Simulation summary

We ran r²SCAN on the (010) surface of CoNi2B3 (Cmcm) and found that its surface energy is 2.0 J/m².

When the (110) surface of Ag8PbMg16CdGa6S32 (P1, triclinic) is calculated with r²SCAN (remark: may be polar), the surface energy is 0.6 J/m².

We ran r2SCAN+U+rVV10 on the (100) surface of Fe2O(NO3)4 (C2, monoclinic) and found that its surface energy is 0.2 J/m².

We ran r²SCAN on the (111) surface of HfRuIrIn (F-43m, cubic) and found that its surface energy is 2.6 J/m².

We ran r²SCAN on the (110) surface of Pd5Sb3 (C2/c, monoclinic) and found that its surface energy is 0.7 J/m².

When the (10-11) surface of Sr10O(AsO4)6 (P-6) is calculated with r²SCAN, the surface energy is 0.8 J/m².

We ran PBEsol on the (010) surface of Ca4ScGa2AlO10 (P21/c) and found that its surface energy is 1.2 J/m².

We ran r²SCAN on the (201) surface of Nd5NSe4 (C2/m) and found that its surface energy is 0.7 J/m².